Relaxed structures from a DFT study of the reaction As-Se + HF → As-F + H-Se of one molecule with one As-Se bond in amorphous As2Se3

They can include metastable forms, forms that only their symmetry keeps from distorting, and reference structures, such as a clean host or a free molecule. Many lattices were held, and may come from another functional. Learned potentials proposed many of the starting structures, and made any amorphous part.

A cell of the film after the reaction (42 As, 1 F, 1 H and 63 Se atoms), relaxed in r2SCAN+rVV10:
107
Lattice="14.9012 -0.2211 -0.0206 -0.2177 14.3998 -0.0265 -0.032 -0.0269 14.0221" pbc="T T T"
Se 12.978 8.432 -0.002
Se 1.666 12.318 0.138
As 10.822 9.597 0.152
As 5.628 6.153 0.433
F 14.243 1.092 0.549
As 12.446 3.43 0.588
As 4.479 1.361 0.676
As 2.211 4.476 1.063
As 0.936 1.034 1.387
As 9.219 5.248 1.366
Se 1.347 6.721 1.546
Se 13.594 11.994 1.564
Se 6.239 10.672 1.857
Se 8.594 2.051 2.056
Se 4.302 3.979 2.334
Se 9.413 7.47 2.344
As 3.884 10.448 2.417
Se 0.775 3.237 2.497
As 8.679 12.515 2.469
As 14.666 10.106 2.667
Se 10.877 13.607 2.767
Se 3.409 0.282 2.853
As 6.708 0.885 2.925
As 7.065 7.48 2.869
Se 12.539 9.024 2.993
As 10.613 2.491 3.361
As 13.139 6.666 3.36
Se 3.987 8.293 3.526
Se 0.612 7.063 3.765
Se 9.232 10.585 3.84
As 6.99 9.732 3.949
As 3.591 2.348 4.046
Se 7.399 13.509 4.223
Se 14.77 0.236 4.364
Se 3.807 11.537 4.587
Se 10.851 0.503 4.733
Se 13.476 3.579 4.713
Se 5.884 2.078 4.844
Se 0.208 11.383 4.817
As 7.225 5.977 4.891
Se 9.829 4.086 4.965
As 13.231 12.688 4.979
Se 12.478 6.791 5.674
As 4.164 9.417 5.706
Se 5.048 6.313 5.811
As 13.768 1.592 6.058
Se 8.66 7.55 6.114
As 11.901 4.538 6.213
Se 1.883 9.117 6.507
Se 11.973 9.889 6.508
Se 1.119 2.303 6.932
Se 2.434 13.465 7.019
As 4.942 4.209 7.089
Se 1.98 5.475 7.087
As 8.588 0.972 7.166
Se 13.292 13.19 7.358
Se 7.319 3.911 7.488
Se 5.817 11.871 7.452
Se 9.261 13.127 7.527
As 13.693 10.826 7.924
Se 10.384 2.273 8.116
As 7.324 8.087 8.05
As 2.16 7.569 8.346
As 0.493 4.085 8.413
As 11.045 8.958 8.55
Se 8.803 9.902 8.652
As 4.032 12.801 8.7
As 1.334 0.059 8.788
Se 14.729 7.532 8.914
Se 7.06 0.737 9.047
As 7.458 12.797 9.054
Se 4.692 5.04 9.325
As 2.854 10.784 9.537
Se 3.102 1.531 9.691
As 7.014 4.582 9.812
Se 12.215 10.635 9.844
Se 8.134 6.719 9.862
Se 13.313 1.595 10.01
As 10.962 1.007 10.085
Se 1.019 12.189 10.189
Se 1.609 3.194 10.404
As 12.787 3.826 10.875
As 0.246 8.679 11.15
As 10.504 2.965 11.617
Se 4.138 10.942 11.615
As 3.942 7.489 11.721
Se 13.071 7.483 11.836
As 9.262 12.017 11.772
As 6.377 -0.035 12.064
Se 1.604 6.907 12.107
Se 9.845 8.714 12.15
Se 13.633 13.585 12.158
H 0.262 0.084 12.309
As 2.964 12.97 12.299
Se 4.551 5.246 12.385
Se 7.984 10.087 12.554
Se 6.214 2.16 12.812
Se 14.038 3.894 12.9
Se 8.312 13.874 13.008
As 14.336 11.546 13.269
Se 11.038 11.938 13.444
Se 2.34 1.688 13.511
Se 11.186 1.681 13.497
Se 7.732 5.604 13.492
Se 4.925 8.385 13.749
Se 11.108 5.344 13.941
Se 4.811 13.341 13.971

A cell of the film with the gas or its products, at a minimum along the reaction's path (42 As, 1 F, 1 H and 63 Se atoms), relaxed in r2SCAN+rVV10:
107
Lattice="14.4986 0.0658 0.3982 0.066 14.5726 -0.5141 0.3982 -0.5143 14.3585" pbc="T T T"
Se 7.184 10.113 -0.149
Se 4.53 5.579 0.168
As 11.783 3.565 0.37
Se 7.729 3.223 0.519
Se 8.406 13.724 0.52
As 0.99 14 0.513
Se 12.348 7.196 0.849
As 14.454 6.11 1.288
As 8.729 8.673 1.323
Se 3.274 14.171 1.274
Se 0.293 11.81 1.35
Se 2.649 3.389 1.518
Se 11.029 1.641 1.618
Se 13.759 3.791 1.714
Se 9.934 10.677 1.803
Se 3.82 10.394 1.871
As 4.907 4.152 2.038
As 6.909 13.003 2.251
As 8.936 2.423 2.501
As 3.405 8.108 2.647
As 9.683 4.817 2.789
Se 6.763 8.498 2.825
Se 1.071 8.642 2.809
Se 5.904 0.593 3.242
Se 11.5 13.269 3.21
Se 14.559 6.624 3.645
Se 10.106 7.898 3.714
As 5.395 10.512 3.665
Se 7.546 5.196 3.83
As 13.807 12.701 3.797
As 2.2 -0.04 3.93
As 2.121 3.785 3.865
Se 4.049 5.222 4.114
Se 8.188 13.113 4.304
Se 11.169 4.612 4.671
As 8.034 7.473 4.681
Se 3.671 13.047 4.673
Se 13.138 10.593 4.758
Se 13.637 1.81 4.907
Se 4.243 8.783 4.882
Se 3.236 1.873 4.957
As 10.949 11.657 4.958
As 11.217 2.244 5.084
As 1.782 11.732 5.44
As 6.528 0.189 5.636
Se 7.741 2.252 5.757
Se 7.721 10.434 6.455
Se 11.284 13.37 6.657
Se 2.406 6.858 6.919
Se 0.759 13.414 6.895
As 2.078 4.495 6.96
As 6.047 11.961 7.164
As 13.838 2.184 7.278
Se 2.934 10.753 7.322
Se 14.18 4.59 7.436
Se 11.09 6.875 7.4
Se 11.457 2.441 7.526
Se 8.195 4.857 7.729
Se 14.15 8.948 7.905
Se 7.582 13.741 7.891
As 8.155 2.469 8.125
Se 10.8 10.16 8.17
Se 3.796 -0.036 8.308
As 7.912 9.002 8.445
As 12.297 12.071 8.403
As 2.356 12.792 8.606
As 0.926 7.294 8.77
Se 5.516 8.678 8.769
As 10.199 5.301 8.987
Se 5.952 2.495 9.107
As 12.105 8.348 9.059
Se 2.754 4.137 9.284
As 5.556 10.955 9.48
As 5.744 0.182 9.767
Se 2.456 8.66 10.073
Se 7.854 10.712 10.137
Se 11.387 13.557 10.067
As 0.781 3.21 10.212
Se 9.21 6.908 10.563
Se 1.486 0.939 10.827
Se 5.179 5.791 10.869
Se 13.928 10.955 10.938
Se 8.837 3.624 11.521
As 13.324 13.274 11.516
As 3.185 6.854 11.638
As 3.947 13.618 11.609
Se 12.195 5.262 11.747
Se 8.183 0.188 12.133
As 6.443 7.478 12.143
H 1.555 9.059 12.066
Se 1.355 3.962 12.428
As 9.89 5.586 12.467
Se 1.889 12.729 12.636
Se 11.474 8.846 12.658
Se 5.768 12.491 12.752
Se 4.494 1.221 12.903
Se 13.006 1.657 12.899
As 13.187 7.136 12.88
Se 4.394 8.479 12.946
F 1.401 8.969 13.011
As 0.86 1.663 13.074
As 9.541 1.943 13.088
As 13.338 10.401 13.234
Se 12.388 12.578 13.65
As 6.505 0.121 13.918
Se 7.052 6.041 14.046
As 9.512 11.021 14.015

A cell of the film with the gas or its products, at a minimum along the reaction's path (42 As, 1 F, 1 H and 63 Se atoms), relaxed in r2SCAN+rVV10:
107
Lattice="14.4986 0.0658 0.3982 0.066 14.5726 -0.5141 0.3982 -0.5143 14.3585" pbc="T T T"
F 0.864 8.763 -0.256
Se 4.446 5.616 0.148
As 11.814 3.522 0.402
Se 7.717 3.3 0.529
Se 8.532 13.655 0.509
As 0.962 13.931 0.475
H 0.946 8.759 0.701
Se 12.417 7.038 0.822
Se 3.236 14.127 1.242
As 14.501 5.936 1.329
As 8.824 8.631 1.27
Se 0.307 11.724 1.324
Se 2.655 3.382 1.501
Se 10.964 1.596 1.577
Se 10.12 10.567 1.729
Se 13.752 3.664 1.822
Se 3.893 10.34 1.905
As 4.893 4.194 2.004
As 7.034 12.904 2.229
As 8.914 2.435 2.5
As 3.55 8.034 2.686
As 9.74 4.791 2.823
Se 6.872 8.538 2.817
Se 1.175 8.546 2.91
Se 11.548 13.25 3.107
Se 5.918 0.458 3.163
Se 14.593 6.544 3.68
Se 10.244 7.891 3.726
As 5.457 10.489 3.708
Se 7.605 5.247 3.829
As 13.831 12.666 3.751
As 2.192 -0.004 3.896
As 2.138 3.745 3.866
Se 4.028 5.229 4.122
Se 8.24 13.13 4.319
Se 11.193 4.532 4.724
As 8.161 7.514 4.668
Se 3.588 13.047 4.666
Se 13.119 10.609 4.778
As 10.91 11.663 4.849
Se 3.348 1.866 4.875
Se 4.361 8.711 4.91
Se 13.587 1.706 5.099
As 11.172 2.174 5.193
As 1.662 11.824 5.463
As 6.501 0.163 5.58
Se 7.619 2.286 5.718
Se 7.6 10.444 6.448
Se 11.11 13.376 6.573
As 1.928 4.502 6.915
Se 2.365 6.844 6.903
Se 0.708 13.511 6.961
As 5.971 12.017 7.165
Se 10.944 6.869 7.333
Se 2.852 10.789 7.293
As 13.735 2.252 7.439
Se 14.033 4.663 7.424
Se 11.342 2.415 7.64
Se 8.048 4.913 7.748
Se 14.056 8.858 7.753
Se 7.541 13.777 7.884
Se 10.706 10.144 8.043
As 8.055 2.518 8.089
Se 3.77 -0.008 8.29
As 12.175 12.071 8.284
As 7.769 8.999 8.431
As 2.337 12.823 8.619
As 0.834 7.284 8.721
Se 5.366 8.739 8.796
As 12.016 8.34 8.947
As 10.07 5.354 8.98
Se 5.895 2.538 9.142
Se 2.625 4.132 9.231
As 5.484 11.021 9.49
As 5.705 0.211 9.758
Se 11.264 13.45 10.041
Se 2.199 8.739 10.081
Se 7.78 10.718 10.116
As 0.709 3.153 10.213
Se 14.095 11.106 10.535
Se 9.174 7.008 10.566
Se 1.558 0.944 10.853
Se 4.83 5.85 10.91
As 13.346 13.304 11.306
Se 8.771 3.745 11.554
As 4.051 13.63 11.639
Se 12.158 5.229 11.693
As 2.859 7.017 11.696
As 6.167 7.533 12.043
Se 8.25 0.269 12.148
Se 1.294 3.955 12.418
As 9.896 5.691 12.456
Se 11.965 8.85 12.562
Se 1.943 12.758 12.586
As 13.891 10.357 12.841
Se 5.877 12.504 12.763
Se 13.026 1.587 12.947
As 13.401 6.931 12.872
Se 4.176 8.607 12.93
Se 4.576 1.226 12.977
As 0.885 1.637 13.09
As 9.548 2.073 13.091
Se 12.793 12.412 13.502
As 6.601 0.136 13.951
Se 6.897 6.192 13.976
Se 7.873 9.496 14.003
As 9.747 11.003 13.966

A cell of the film with the gas or its products, at a minimum along the reaction's path (42 As, 1 F, 1 H and 63 Se atoms), relaxed in r2SCAN+rVV10:
107
Lattice="14.4986 0.0658 0.3982 0.066 14.5726 -0.5141 0.3982 -0.5143 14.3585" pbc="T T T"
As 12.764 10.444 0.145
Se 4.48 5.564 0.159
As 11.839 3.486 0.405
Se 8.409 13.764 0.481
As 1.05 13.942 0.476
Se 7.755 3.293 0.566
Se 12.544 7.059 0.819
As 0.124 5.879 0.926
As 8.703 8.725 1.198
Se 3.33 14.187 1.232
Se 2.695 3.361 1.525
Se 0.489 11.796 1.55
Se 11.012 1.602 1.662
Se 9.93 10.716 1.713
Se 13.832 3.66 1.755
Se 3.908 10.362 1.888
As 4.935 4.174 2.038
As 6.984 13.002 2.261
As 8.951 2.455 2.545
As 3.515 8.063 2.65
As 9.769 4.817 2.819
Se 6.863 8.536 2.841
Se 1.165 8.566 2.811
Se 5.93 0.571 3.241
Se 11.596 13.247 3.236
Se 0.165 6.484 3.269
Se 10.278 7.933 3.628
As 5.457 10.506 3.697
As 2.237 -0.016 3.88
As 2.158 3.767 3.878
Se 7.658 5.269 3.869
As 13.874 12.715 3.926
Se 4.065 5.23 4.125
Se 8.294 13.189 4.289
Se 3.666 13.057 4.644
Se 11.267 4.58 4.69
As 8.244 7.551 4.653
Se 3.302 1.858 4.931
Se 4.345 8.732 4.885
Se 13.175 10.613 4.87
Se 13.633 1.74 5.042
As 10.963 11.65 4.984
As 11.223 2.223 5.165
As 1.772 11.774 5.432
As 6.57 0.196 5.637
Se 7.694 2.312 5.777
Se 7.724 10.448 6.44
Se 11.124 13.344 6.733
Se 2.553 6.722 6.931
Se 0.777 13.418 6.939
As 2.052 4.394 6.956
As 6.095 12.005 7.174
Se 3.002 10.77 7.256
As 13.802 2.225 7.395
Se 14.159 4.628 7.425
Se 11.063 6.81 7.389
Se 11.417 2.444 7.614
Se 14.212 8.754 7.707
Se 8.122 4.924 7.803
Se 7.628 13.791 7.914
Se 10.866 10.066 8.015
As 8.123 2.528 8.149
Se 3.844 -0.003 8.282
As 7.922 8.986 8.412
As 12.23 12.03 8.445
As 2.456 12.8 8.571
As 1.012 7.233 8.712
Se 5.524 8.697 8.784
As 12.187 8.296 8.952
As 10.139 5.335 9.051
Se 5.947 2.53 9.173
Se 2.683 4.008 9.287
As 5.623 10.975 9.494
H 0.464 11.274 9.485
As 5.763 0.199 9.778
Se 2.411 8.722 9.981
Se 7.929 10.7 10.1
As 0.721 3.061 10.209
Se 11.213 13.112 10.357
Se 9.251 7.008 10.623
Se 13.959 10.681 10.75
Se 1.411 0.793 10.851
Se 4.872 5.819 10.99
Se 8.778 3.73 11.591
As 13.316 12.843 11.601
As 3.952 13.555 11.589
As 2.903 7.045 11.673
Se 12.167 5.149 11.755
Se 8.176 0.289 12.142
As 6.206 7.527 12.113
Se 1.333 3.858 12.401
As 9.913 5.658 12.516
Se 1.964 12.556 12.645
Se 5.832 12.525 12.738
As 13.385 6.932 12.828
Se 11.812 8.779 12.756
Se 4.434 1.185 12.863
Se 13.017 1.511 12.981
Se 4.196 8.623 12.954
As 0.862 1.564 13.109
As 9.538 2.036 13.112
F 14.715 9.619 13.669
As 6.477 0.175 13.904
As 9.527 11.1 13.931
Se 12.67 12.241 13.861
Se 6.928 6.162 14.022
Se 7.606 9.636 14.121

A cell of the film after the reaction (42 As, 1 F, 1 H and 63 Se atoms), relaxed in r2SCAN+rVV10:
107
Lattice="14.4986 0.0658 0.3982 0.066 14.5726 -0.5141 0.3982 -0.5143 14.3585" pbc="T T T"
As 12.813 10.418 0.043
Se 4.462 5.562 0.17
As 11.848 3.513 0.425
Se 8.473 13.723 0.491
As 1.034 13.982 0.539
Se 7.745 3.283 0.552
Se 12.529 7.04 0.803
As 0.115 5.883 0.943
As 8.686 8.687 1.163
Se 3.32 14.218 1.265
Se 0.511 11.802 1.548
Se 2.688 3.366 1.552
Se 11.006 1.613 1.653
Se 9.989 10.632 1.661
Se 13.834 3.665 1.783
Se 3.926 10.341 1.849
As 4.934 4.167 2.043
As 7.015 12.965 2.248
As 8.942 2.454 2.537
As 3.508 8.061 2.649
As 9.764 4.817 2.813
Se 6.864 8.533 2.837
Se 1.158 8.573 2.799
Se 5.952 0.531 3.218
Se 11.591 13.204 3.166
Se 0.16 6.496 3.282
Se 10.289 7.909 3.63
As 5.45 10.509 3.679
As 2.252 -0.011 3.926
As 2.186 3.753 3.918
Se 7.653 5.266 3.862
As 13.858 12.679 3.911
Se 4.086 5.223 4.143
Se 8.275 13.14 4.309
As 8.247 7.546 4.646
Se 11.254 4.564 4.688
Se 3.662 13.024 4.662
Se 13.146 10.547 4.784
Se 3.364 1.854 4.948
Se 4.325 8.753 4.88
As 10.952 11.603 4.894
Se 13.611 1.71 5.024
As 11.201 2.204 5.134
As 1.749 11.772 5.464
As 6.557 0.171 5.626
Se 7.692 2.282 5.765
Se 7.668 10.43 6.448
Se 11.203 13.306 6.644
Se 2.445 6.718 6.868
As 1.989 4.382 6.952
Se 0.772 13.434 6.961
As 6.035 11.99 7.177
Se 2.948 10.749 7.29
As 13.753 2.161 7.387
Se 11.014 6.796 7.375
Se 14.093 4.566 7.455
Se 11.367 2.387 7.587
Se 14.135 8.768 7.689
Se 8.085 4.908 7.783
Se 7.589 13.765 7.907
Se 10.779 10.054 8.032
As 8.089 2.516 8.144
Se 3.813 -0.04 8.288
As 12.248 11.965 8.319
As 7.855 8.969 8.42
As 2.403 12.771 8.629
As 0.923 7.218 8.671
Se 5.46 8.687 8.79
As 12.124 8.281 8.941
As 10.098 5.318 9.034
Se 5.91 2.524 9.15
Se 2.655 4.041 9.283
As 5.561 10.969 9.497
As 5.73 0.193 9.765
Se 2.348 8.67 9.959
Se 7.865 10.684 10.108
As 0.711 3.086 10.238
Se 11.395 13.218 10.194
Se 14.331 11.016 10.504
Se 9.222 6.994 10.609
Se 1.452 0.826 10.865
Se 4.851 5.792 10.964
H 0.435 10.577 11.399
Se 8.765 3.72 11.586
As 2.866 6.986 11.647
As 13.402 12.973 11.566
As 3.995 13.613 11.626
Se 12.151 5.119 11.723
Se 8.23 0.264 12.144
As 6.164 7.513 12.092
Se 1.337 3.873 12.431
As 9.908 5.651 12.498
Se 11.907 8.761 12.643
Se 5.853 12.514 12.739
Se 1.964 12.688 12.681
As 13.406 6.867 12.81
Se 4.519 1.22 12.923
Se 4.134 8.581 12.931
Se 13.022 1.539 13.002
As 0.873 1.573 13.122
As 9.555 2.042 13.107
F 14.8 9.644 13.573
Se 12.712 12.201 13.801
As 6.552 0.15 13.923
As 9.579 11.067 13.906
Se 6.903 6.162 14.001
Se 7.647 9.611 14.075

A cell of the film with the gas or its products, at a minimum along the reaction's path (42 As, 1 F, 1 H and 63 Se atoms), relaxed in r2SCAN+rVV10:
107
Lattice="14.9012 -0.2211 -0.0206 -0.2177 14.3998 -0.0265 -0.032 -0.0269 14.0221" pbc="T T T"
As 10.913 9.811 0.155
Se 1.715 12.065 0.163
As 12.293 3.777 0.363
As 5.495 6.133 0.439
As 4.591 1.267 0.63
As 1.972 4.21 0.868
As 1.044 0.583 0.961
As 9.266 5.367 1.049
Se 1.173 6.472 1.425
Se 13.568 11.954 1.726
Se 6.27 10.719 1.822
Se 0.416 2.794 1.996
Se 9.454 7.526 2.155
Se 3.99 3.789 2.25
Se 8.354 2.524 2.39
As 3.922 10.521 2.418
As 8.657 12.635 2.406
Se 3.415 0.044 2.662
Se 10.814 13.814 2.691
As 7.125 7.517 2.755
As 14.722 10.072 2.761
As 6.648 0.968 3.004
Se 12.607 8.973 3.055
As 10.58 2.668 3.427
Se 4.005 8.321 3.421
As 13.174 6.644 3.509
Se 0.674 6.944 3.68
Se 9.283 10.679 3.716
As 3.301 2.082 3.891
As 7.064 9.756 3.885
Se 14.761 0.186 4.23
Se 7.381 13.562 4.214
Se 13.583 3.539 4.521
Se 3.891 11.522 4.623
Se 10.826 0.625 4.726
As 7.346 5.977 4.743
Se 5.518 1.939 4.905
Se 0.216 11.382 4.907
As 13.226 12.684 4.944
Se 10.077 4.333 5.077
Se 5.104 6.196 5.543
As 4.231 9.353 5.644
As 13.861 1.598 5.916
Se 12.797 6.761 5.89
Se 8.731 7.627 5.956
As 12.218 4.476 6.248
Se 1.95 9.132 6.462
Se 12.018 9.907 6.511
Se 1.202 2.358 6.833
As 4.943 4.242 7.04
Se 2.449 13.469 7.024
As 8.519 0.84 7.054
Se 2.059 5.542 7.073
Se 7.317 3.753 7.266
Se 13.25 13.262 7.306
Se 9.162 12.987 7.449
Se 5.691 11.59 7.66
As 13.715 10.921 7.91
Se 10.301 2.163 8.018
As 7.551 7.872 8.024
As 0.539 4.129 8.32
As 2.167 7.632 8.341
As 11.149 8.977 8.569
As 1.356 0.179 8.724
Se 8.85 9.78 8.715
As 3.943 12.729 8.784
Se 6.946 0.622 8.91
Se 14.728 7.596 8.861
As 7.415 12.711 9.05
Se 4.974 5.262 9.222
Se 3.148 1.628 9.597
As 7.204 4.399 9.596
Se 8.691 6.344 9.55
As 2.567 10.845 9.618
Se 12.255 10.702 9.844
Se 13.253 1.498 9.89
As 10.91 0.917 9.999
Se 1.645 3.27 10.323
Se 0.888 12.442 10.261
As 12.732 3.745 10.679
H 7.255 7.425 10.809
F 6.508 8.006 10.976
As 0.209 8.736 11.113
As 10.418 2.954 11.413
Se 4.042 10.838 11.572
As 9.338 12.168 11.739
As 3.806 7.516 11.767
Se 13.018 7.571 11.789
As 6.384 -0.027 11.932
Se 1.476 6.922 12.088
Se 9.809 8.905 12.218
Se 4.404 5.256 12.413
As 2.99 12.904 12.374
Se 6.118 2.169 12.648
Se 8.012 10.355 12.64
Se 13.976 3.769 12.721
Se 8.363 14.086 12.85
Se 14.161 -0.027 13.236
Se 2.529 1.446 13.325
Se 10.983 5.585 13.443
Se 7.571 5.681 13.364
As 14.251 12.007 13.384
Se 11.101 12.153 13.426
Se 10.934 1.95 13.512
Se 4.759 8.368 13.838
Se 12.995 8.561 13.935
Se 4.965 13.252 13.883

A cell of the film with the gas or its products, at a minimum along the reaction's path (42 As, 1 F, 1 H and 63 Se atoms), relaxed in r2SCAN+rVV10:
107
Lattice="14.9012 -0.2211 -0.0206 -0.2177 14.3998 -0.0265 -0.032 -0.0269 14.0221" pbc="T T T"
As 10.912 9.779 0.128
Se 1.702 12.051 0.162
As 12.283 3.725 0.428
As 5.478 6.177 0.561
As 4.566 1.271 0.675
As 1.962 4.205 0.883
As 1.025 0.588 0.976
As 9.299 5.377 1.217
Se 1.17 6.473 1.425
Se 13.536 11.958 1.72
Se 6.243 10.796 1.805
Se 0.403 2.794 2.018
Se 9.453 7.576 2.232
Se 3.972 3.797 2.279
Se 8.339 2.514 2.375
As 3.89 10.519 2.39
As 8.672 12.684 2.419
Se 3.381 0.058 2.713
Se 10.826 13.853 2.701
As 7.124 7.58 2.817
As 14.685 10.083 2.772
As 6.63 0.977 3.021
Se 12.574 8.978 3.065
As 10.547 2.712 3.435
Se 4.014 8.331 3.419
As 13.145 6.647 3.504
Se 0.647 6.94 3.674
Se 9.287 10.711 3.708
As 3.304 2.095 3.942
As 7.041 9.857 3.852
Se 7.396 13.59 4.235
Se 14.723 0.186 4.26
Se 13.547 3.549 4.537
Se 3.784 11.549 4.579
Se 10.809 0.669 4.725
As 7.324 6.05 4.809
Se 5.537 1.982 4.921
Se 0.166 11.392 4.919
As 13.175 12.688 4.969
Se 10.027 4.299 5.157
Se 5.098 6.26 5.643
As 4.155 9.397 5.632
As 13.795 1.599 5.927
Se 12.774 6.764 5.888
Se 8.857 7.386 6.198
As 12.198 4.483 6.274
Se 1.891 9.121 6.443
Se 12.007 9.897 6.509
Se 1.129 2.375 6.869
Se 2.369 13.541 7.02
As 8.485 0.963 7.104
As 4.966 4.258 7.12
Se 2.04 5.532 7.087
As 7.315 8.874 7.241
Se 13.206 13.255 7.335
Se 7.338 3.873 7.396
Se 5.639 11.826 7.539
Se 9.128 13.095 7.458
As 13.694 10.911 7.921
Se 10.319 2.201 8.074
As 0.478 4.17 8.338
As 2.175 7.631 8.328
F 6.514 7.809 8.421
As 11.079 8.991 8.555
As 1.277 0.229 8.739
Se 8.851 9.965 8.747
As 3.884 12.841 8.763
Se 14.743 7.6 8.877
Se 6.955 0.725 8.982
As 7.378 12.787 9.034
Se 4.886 5.133 9.35
Se 3.076 1.665 9.614
As 2.57 10.899 9.578
As 7.135 4.326 9.783
Se 13.228 1.49 9.934
Se 12.252 10.653 9.859
As 10.887 0.894 10.029
Se 8.512 6.295 9.978
Se 1.567 3.299 10.346
Se 0.861 12.444 10.26
As 12.682 3.726 10.737
H 9.281 5.598 11.034
As 0.257 8.754 11.115
As 10.388 2.893 11.491
Se 4.043 10.883 11.534
As 9.271 12.095 11.71
As 3.934 7.5 11.753
Se 13.101 7.535 11.825
As 6.366 -0.014 11.974
Se 1.584 6.963 12.065
Se 9.811 8.808 12.217
As 2.958 12.922 12.372
Se 4.458 5.256 12.498
Se 7.988 10.228 12.612
Se 6.174 2.165 12.769
Se 13.948 3.749 12.765
Se 8.333 13.992 12.885
Se 14.154 -0.035 13.238
Se 2.512 1.457 13.345
As 14.243 12.001 13.386
Se 11.067 12.107 13.358
Se 10.939 1.888 13.578
Se 7.55 5.596 13.563
Se 10.974 5.556 13.552
Se 4.867 8.413 13.802
Se 13.015 8.557 13.949
Se 4.919 13.256 13.897

A cell of the film after the reaction (42 As, 1 F, 1 H and 63 Se atoms), relaxed in r2SCAN+rVV10:
107
Lattice="14.9012 -0.2211 -0.0206 -0.2177 14.3998 -0.0265 -0.032 -0.0269 14.0221" pbc="T T T"
As 10.94 9.762 0.14
Se 1.703 12.041 0.175
As 12.312 3.691 0.432
As 5.531 6.104 0.463
As 4.575 1.253 0.701
As 1.997 4.188 0.893
As 1.038 0.579 0.99
As 9.307 5.337 1.141
Se 1.209 6.456 1.43
Se 13.539 11.949 1.73
Se 6.257 10.783 1.776
Se 0.434 2.791 2.033
Se 9.477 7.515 2.199
Se 4.015 3.761 2.277
Se 8.341 2.501 2.393
As 3.911 10.524 2.398
As 8.695 12.659 2.416
Se 3.381 0.039 2.74
Se 10.841 13.845 2.706
As 7.149 7.53 2.776
As 14.704 10.075 2.769
As 6.648 0.943 3.034
Se 12.598 8.963 3.066
Se 4.035 8.324 3.403
As 10.546 2.702 3.455
As 13.174 6.632 3.497
Se 0.676 6.935 3.675
Se 9.308 10.671 3.687
As 7.062 9.81 3.803
As 3.332 2.079 3.96
Se 7.42 13.551 4.238
Se 14.739 0.184 4.256
Se 13.551 3.54 4.542
Se 3.843 11.531 4.594
Se 10.818 0.654 4.734
As 7.336 6.045 4.803
Se 5.562 1.935 4.942
Se 0.19 11.383 4.918
As 13.198 12.68 4.957
Se 10.029 4.286 5.182
Se 5.092 6.21 5.576
As 4.205 9.362 5.624
As 13.805 1.588 5.93
Se 12.78 6.757 5.875
Se 8.844 7.429 6.185
As 12.209 4.478 6.283
Se 1.938 9.117 6.439
Se 11.975 9.904 6.517
Se 1.137 2.361 6.864
Se 2.376 13.521 7.031
As 8.498 0.92 7.122
As 4.975 4.245 7.106
Se 2.03 5.522 7.058
As 7.35 9.024 7.18
Se 13.209 13.247 7.324
Se 7.346 3.854 7.448
Se 9.138 13.051 7.487
Se 5.643 11.831 7.554
As 13.693 10.904 7.907
Se 10.343 2.157 8.059
As 0.483 4.159 8.327
As 2.189 7.61 8.314
F 6.399 7.991 8.265
H 8.564 6.497 8.607
As 11.092 8.996 8.574
As 1.278 0.21 8.745
Se 8.85 9.93 8.846
As 3.885 12.836 8.784
Se 14.756 7.602 8.857
Se 6.994 0.702 9.025
As 7.389 12.756 9.065
Se 4.847 5.187 9.296
Se 3.076 1.651 9.62
As 2.572 10.888 9.584
As 7.069 4.311 9.82
Se 13.231 1.476 9.945
Se 12.276 10.655 9.867
As 10.889 0.894 10.049
Se 8.604 6.156 10.047
Se 1.57 3.293 10.338
Se 0.858 12.432 10.261
As 12.706 3.721 10.739
As 0.272 8.748 11.098
As 10.402 2.918 11.49
Se 4.035 10.858 11.548
As 3.935 7.492 11.728
Se 13.118 7.533 11.816
As 9.279 12.093 11.755
As 6.378 -0.024 12.009
Se 1.59 6.95 12.046
Se 9.851 8.809 12.216
Se 4.465 5.226 12.414
As 2.963 12.904 12.387
Se 8.015 10.205 12.646
Se 6.18 2.154 12.814
Se 13.976 3.736 12.767
Se 8.335 13.982 12.936
Se 14.165 -0.034 13.252
Se 2.53 1.443 13.361
Se 7.618 5.611 13.44
As 14.245 12 13.396
Se 11.077 12.103 13.397
Se 11.032 5.532 13.543
Se 10.953 1.875 13.562
Se 4.88 8.349 13.795
Se 13.047 8.55 13.944
Se 4.922 13.231 13.91
